harmonic transition-state theory on RPBE//rev-vdW-DF2 predicts that the reaction Me-amd* → CH3NC(CH3)NCH2* + H* on Sc/Si-terminated ScSi(010) (axes c < a < b) (Me-amd: N,N'-dimethylacetamidinate) has a log10 of the forward rate constant in s⁻¹ at 200 °C of -1.6, a log10 of the forward rate constant in s⁻¹ at 300 °C of 0.9, a log10 of the forward rate constant in s⁻¹ at 400 °C of 2.7 and a log10(k_rev/s⁻¹) at 300 °C, per site at unit coverages of 5.1.
PBEsol gives the band of the Si-O stretch of O bonded to Ga and Si (one mode per cell) at the reacting site before the step O-H* + O-SiH2(NEt2)* → (O)2SiH2* + HNEt2 (earlier: SiH2(NEt2)2 binds at O-H and loses NEt2 as HNEt2) on amorphous InGaZnO4 slab bearing 6.9 OH per square nanometer of surface (1.2 nm² cell) (remark: one small patch, and a learned potential made the glass) a ⟨d⟩ of the stretching bonds of 1.633 angstrom.
r2SCAN+rVV10 gives a loss peak (mostly the rock of CH3 bonded to C) in the infrared difference spectrum (after less before, reacting groups only, field normal to the surface, 20 cm-1 line width) of the step ZnEt* → Zn* + Et* (earlier: ZnEt2 dissociates at its bond to Et) on Ir(111) (clean) (1.0 nm² cell) (remark: not checked against measurements; noisy force constants; the product may have lower forms) an IR band strength lost per cell, taken as that of one line with the same peak amplitude of 49 km/mol.
r2SCAN gives a Ga atom (bonded to 4 O; 3.99 Å from the defect) at an O vacancy (charge 0; the missing O was bonded to 2 Ga and 1 Zn; nearest metals Ga at 1.5 Å, Ga at 1.6 Å, Zn at 3.3 Å, Ga at 3.3 Å and Ga at 3.5 Å) in amorphous oxide of Ga and Zn in the atomic ratio 2:1 (remark: not checked against measurements; a learned potential made the glass; with the core hole its sign may differ) an initial-state gallium 1s core-electron binding energy minus its mean value in the film without defects of 0.10 eV and an initial-state Ga 1s core-level binding energy shift relative to the same atom in the defect-free structure of 0.32 eV.
r2SCAN+rVV10 predicts that Zn substituting for Se in free-standing monolayer 2H-WSe2 (remark: such values missed their lab check) has a charge-state transition level (+/0) referenced to the VBM of 0.08 eV, a charge-state transition level (+/0) under the CBM of 1.62 eV, a vacuum-referenced (+1/0) charge transition level of -5.26 eV, a charge-state transition level (0/−) referenced to the VBM of 1.28 eV, a charge-state transition level (0/−) under the CBM of 0.42 eV and a vacuum-referenced (0/-1) charge transition level of -4.07 eV.
r2SCAN predicts that an O atom (neighbours Ga at 1.83 Å (which has 4 O), Ga at 1.92 Å (4 O), Ga at 1.96 Å (5 O), Zn at 2.39 Å (5 O); 3.71 Å from the defect) at an O vacancy (charge +2; the missing O was bonded to 3 Ga; nearest metals Ga at 1.9 Å, Ga at 2.6 Å, Ga at 2.8 Å, Ga at 3.0 Å and Ga at 3.0 Å) in amorphous Ga-Zn oxide (Ga:Zn = 5:1) (remark: not checked against measurements; a learned potential made the glass; includes a lasting rearrangement of the glass; without the cell's charged background, about 0.2 eV higher per unit of positive charge; with the core hole its sign may differ) has an initial-state oxygen 1s core-electron binding energy minus its mean value in the film without defects of 0.39 eV and an initial-state O 1s core-level binding energy shift relative to the same atom in the defect-free structure of 0.97 eV.
r2SCAN+rVV10 predicts that an isolated slab with 6 metal-atom layers built from bulk P42/nmc ZrO2 in the (101) orientation (indexed on a 3.6 × 3.6 × 5.2 Å cell, with 2 H2O taken up on each face per 45 Å² cell) (remark: not checked against measurements) has an average surface M–O_3c bond length of 2.15 angstrom, an average surface M–O_4c bond length of 2.26 angstrom, an average bond length of surface OH bonded to 1 metal atom of 2.01 angstrom and an average metal–OH bond length of surface μ_3-OH of 2.35 angstrom.
LAK ΔSCF on r2SCAN geometries gives a Ga atom (with a share of the trapped electrons; neighbours O at 1.89, 1.90 and 1.91 Å; nearest metal In at 2.66 Å; 1.63 Å from the defect) at an O vacancy holding one H (charge -1; as H on metal; the missing O was bonded to 1 In, 1 Ga and 2 Zn; nearest metals In at 1.6 Å, Ga at 1.6 Å, Zn at 2.5 Å, Ga at 2.9 Å and Zn at 2.9 Å) in a-In–Ga–Zn–O with cation ratio In:Ga:Zn = 1:1:2 (remark: not checked against measurements; a learned potential made the glass; metals trap two of the electrons, and in HSE06 such forms are almost never as stable as charge +1; without the cell's charged background, about 0.2 eV higher per unit of positive charge) a Ga 2p core-level shift (CLS) from the mean Ga binding energy in the pristine film of -0.62 eV.
HSE06 gives an O atom (bonded to 1 H at 1.01 Å, 1 Si at 1.71 Å and 1 Zr at 2.25 Å; bonded to the added H; 0.4 Å into the amorphous SiO2 from the interface) at an O vacancy with added 2 H (charge +4; 0.4 Å into the amorphous SiO2 from the interface) in a stack of orthorhombic Hf0.5Zr0.5O2(100) on amorphous SiO2 (remark: one small model of the interface; the alloy is an ordered stand-in; the passivant doesn't stay bonded at the defect) a ground-state O partial charge from intrinsic atomic orbitals of -0.81 e.
r2SCAN predicts that Ag at the Σ9 (221)[1-10] symmetric tilt grain boundary in fcc Rh (one solute atom per 0.87 nm²) (remark: only its sign was checked against measurements; the host has moments that may be an artifact) has a Rice-Wang change in work of separation per solute atom, solute at its most stable site on either fracture surface (negative if embrittling) of -1.09 eV and a change in work of separation per unit area (solute at its most stable site on either fracture surface) of -0.20 J m-2.
r2SCAN predicts that bismuth substituting for yttrium in cubic yttrium oxide (Ia-3) (charge -2, on the Y site with 6 O at 2.25 to 2.33 Å) has a Bader charge on a single Y atom at 4.0 Å from the defect centre of 2.20 e, a Bader charge on a single Y atom at 4.1 Å from the defect centre of 2.20 e and a Bader charge on a single Y atom at 4.6 Å from the defect centre of 2.19 e.
RPBE//r2SCAN+rVV10 predicts that the reaction O-H* + In(acac)3 → O-In(acac)2* + Hacac (first ligand exchange) on hydroxylated rutile SnO2(110) with terminal OH at 4.7 nm⁻² and bridging OH at 4.7 nm⁻² (1.29 nm² cell) (remark: r2SCAN+rVV10 missed its lab check on barriers; sensitive to the slab's thickness; the saddle may be that of another motion) has an overall activation energy, largest rise from any state to a later one, with desorption included of 1.48 eV.